DFT results

Task: estimate the PBEsol result for La7Sn2Sb5 (space group I4/mmm, tetragonal).
Answer: full-QHA αV/3 at 300 K (PBEsol) 9.7 ppm/K, magnitude ratio of negative to positive mode contributions to the CTE at 300 K (PBEsol) 10 % and mismatch between the PBEsol mean linear thermal expansion coefficient over 300–1000 K and 8 × 10⁻⁶ K⁻¹ 1.5 ppm/K

Task: estimate the r2SCAN+rVV10 result for IrReAs2Te2 (space group P21).
Answer: formation energy per atom -0.3 eV/atom